Calculated properties

Task: estimate the r2SCAN+rVV10 result for Rh(111) deposited on wurtzite-type BeO(10−10) (remark: this method failed a lab check: a work of adhesion's change between two substrates).
Answer: work of separation 0.870 J/m², work of adhesion (at most twice the metal's surface energy) 0.870 J/m² and contact angle 132 degrees

Q: What does r2SCAN+rVV10 give for monoclinic HfS3(001) on top of cubic Lu2Ti2O7(110)?
A: The work of separation is 0.390 J/m², the shortest distance across is 2.80 Å and the interface dipole is -0.409 eV.

Q: What does r2SCAN+rVV10 give for Im-3m Li(100) on Pm-3m LaSn3(100)?
A: The work of separation is 1.99 J/m², the shortest distance across is 2.78 Å and the contact potential is -1.47 eV.

Q: What does r2SCAN+rVV10 give for cubic GaAs(110) on top of cubic MgSe(100)?
A: The work of separation is 0.521 J/m², the shortest distance across is 2.68 Å and the interface dipole is 0.958 eV.

Task: estimate the r2SCAN+rVV10 result for orthorhombic Ag2SO4(001) on top of tetragonal Ba2ZrO4(001).
Answer: work of separation 0.757 J/m², shortest distance across 2.10 Å and interface dipole 1.84 eV

Task: estimate the r2SCAN+rVV10 result for tetragonal Ba2ZnN2(001) on top of cubic SrTe(100).
Answer: work of separation 0.470 J/m², shortest distance across 2.42 Å and interface dipole -1.16 eV

Q: What does r2SCAN+rVV10 give for Fm-3m NaBr(100) on P63/mmc InGaO3(11-20)?
A: The work of separation is 0.959 J/m², the shortest distance across is 2.34 Å and the interface dipole is -0.468 eV.

Q: What does r2SCAN+rVV10 give for α-B6O(0001) on top of cubic Si(100), lattice match 2?
A: The work of separation is 3.31 J/m², the shortest distance across is 2.00 Å and the interface dipole is 0.302 eV.

Task: estimate the r2SCAN+rVV10 result for TiO2(112) [I41/amd] on top of antifluorite Na2O(110), lattice match 2.
Answer: work of separation 1.74 J/m², shortest distance across 1.76 Å and interface dipole 2.70 eV

Q: What does r2SCAN+rVV10 give for P21/m V2O5(001) on R-3m Ba3Nb2O8(0001)?
A: The work of separation is 0.344 J/m², the shortest distance across is 2.88 Å and the interface dipole is 2.67 eV.

Q: What does r2SCAN+rVV10 give for cubic ZnS(110) on top of antiperovskite K3AuO(110)?
A: The work of separation is 0.996 J/m², the shortest distance across is 1.87 Å and the interface dipole is 3.87 eV.

Task: estimate the r2SCAN+rVV10 result for tetragonal FeGa3(001) on top of tetragonal KN3(001).
Answer: work of separation 0.425 J/m², shortest distance across 2.11 Å and interface dipole 0.611 eV